Calculated properties

[r²SCAN (on a learned potential's structures, which DFT didn't relax again where its forces were small, with any size correction from that potential's own relaxations)] La3WO9B (P6_3), ion: Cu, by: interstitial, directions: 1: Cu interstitial migration barrier = 0.98 eV
[r²SCAN (on a learned potential's structures, which DFT didn't relax again where its forces were small, with any size correction from that potential's own relaxations)] ThBa2O4 (Pbam), ion: Cu, by: interstitial, directions: 1: Cu interstitial migration barrier = 1.32 eV